DFT results

When Mg on B's site next to Mg on B's site in h-BN in P63/mmc (at the measured lattice, charge -1, spin 1/2, about C1 symmetry) is calculated with HSE06 (remark: this charge is never the stable one), the integrated spin density summed over all B sites is 0.01 electrons, the integrated spin density summed over all Mg sites is 0.01 electrons and the integrated spin density summed over all N sites is 0.98 electrons.